First-principles data

- CdMg2O6Te (space group R3, no. 146): r2SCAN meta-GGA volume 11 Å³/atom
- CdTe2 (space group Pa-3, no. 205): r2SCAN+rVV10 net magnetic moment 0.0 μB/atom
- GdScO3 (gadolinium scandate) (space group Pnma, no. 62): r2SCAN meta-GGA density 6.64 g/cm³, energy above competing phases -6 meV/atom, cohesive energy 7.11 eV/atom; vs experiment: density 6.638 g/cm³ (perovskite, from unit-cell volume)
- spiroffite-type Co2O8Te3: HSE06 hybrid DFT calculated least direct gap 3.91 eV
- BeSe2Zn (space group I-42d, no. 122): the Wannier-Mott model (on r2SCAN's masses and permittivity) (remark: by the Wannier-Mott model) calculated binding energy of the exciton that the optical gap counts 0.05 eV
- SOF2 (space group P21/c): HSE06 hybrid DFT calculated band gap 6.9 eV
- HgTe5Zn4 (space group R3m, no. 160): HSE06+D3 net magnetic moment 0.0 μB/atom
- realgar (tetraarsenic tetrasulfide), chlorine in an interstitial position (Cl(i)): the study of a defect (r2SCAN+rVV10, against HSE06's band edges) defect's formation energy in mid-gap, under the growth that favours it 1.41 eV, interstitial's formation energy in mid-gap, from its element 0.21 eV
- ZrS3 (space group P21/m): HSE06+D3 calculated least direct gap 2.01 eV, calculated band gap with spin-orbit coupling 1.87 eV, density 3.93 g/cm³, energy above competing phases -126 meV/atom; vs experiment: smallest direct gap 2.57 eV (ZrSe3 type, single crystal, E perpendicular to b, optical absorption), optical gap 2.2 eV (ZrSe3 type, optical absorption), density 3.66 g/cm³ (monoclinic, 298 K)
- Ba5Bi2O2 (space group P4/mmm): r2SCAN meta-GGA formation energy -1.9 eV/atom
- MgVO3 (space group Cmcm): HSE06 hybrid DFT calculated least direct gap 4.24 eV
- YSc7In24S48 (space group R3): r2SCANh calculated band gap 2.5 eV
- Hg2MgTe3 (space group Cc, no. 9), temperature: 300, doping: 20: r2SCAN meta-GGA ratio of the best axis's peak power factor with electrons at 300 K to the worst axis's at that doping 1.1, complexity factor with 10²⁰ holes per cm³ at 300 K 1.7, ratio of the best axis's peak power factor with holes at 300 K to the worst axis's at that doping 1.0
- FeSn3 (space group Cmce, no. 64): r2SCAN meta-GGA energy of the cheapest swap of two unlike atoms 1.71 eV
- Ce2Ga12Ni (space group P4/nbm, no. 125): r2SCAN meta-GGA net magnetic moment 0.0 μB/atom
- spinel CuS4Zr2, (100) facet: r2SCAN meta-GGA adsorption energy of H by r2SCAN 0.45 eV, adsorption energy of NH2 by r2SCAN -0.45 eV, adsorption energy of H less that of NH2 by r2SCAN 0.90 eV
- TiV2O4 (space group Fd-3m): r2SCAN+rVV10 density 4.71 g/cm³, energy above competing phases 19 meV/atom, cohesive energy 6.55 eV/atom
- Ti2VO4 (space group Fdd2), (111) surface: r2SCAN+U surface energy 1.6 J/m2
- Y3ZnN (space group Pm-3m): r2SCAN meta-GGA volume 22 Å³/atom
- anti-bixbyite magnesium nitride: a fit to the RPA's screening (on r2SCAN's bands) inverse range of the screening 1.27 Å⁻¹
- Cl6Gd3N (space group P-1, no. 2): r2SCAN meta-GGA (remark: the magnetic order is undecided) net magnetic moment 0.0 μB/atom
- BaAg2GeS4 (space group I-42m): r2SCAN+rVV10 density 4.95 g/cm³, energy above competing phases -31 meV/atom, cohesive energy 4.04 eV/atom; vs experiment: density 4.93 g/cm³ (tetragonal, calculated from X-ray cell)
- chalcopyrite cadmium tin phosphide (space group I-42d, no. 122), neutral vacant cadmium site (Vac(Cd)), cadmium-rich environment: r2SCAN+rVV10 formation energy 2.9 eV
- P4Se3Te3 (space group Cm, no. 8): HSE06 hybrid DFT calculated least direct gap 0.82 eV, calculated band gap with spin-orbit coupling 0.64 eV